Hf6Zr2CN7 (space group Pmmm), B substituting for N (site 5 of 5), 1 in 14
functional: r²SCAN
density of states within about 0.4 eV of the Fermi level: 0.240 states/eV per atom